Computed values

O_i near the a-HfO2/a-InGa3Zn2O8 interface, 0.3 Å into amorphous InGa3Zn2O8 from interface 1, bonded to 1 O + 2 Zn at charge +1 and to 2 Hf + 2 Zn at charge -2
functional: HSE06
remark: one site in one model; shallow levels aren't counted; includes a wider rearrangement of the stack
stable charge with the Fermi level at the VBM of amorphous InGa3Zn2O8: 1 e
stable charge with the Fermi level at the CBM of amorphous InGa3Zn2O8: -2 e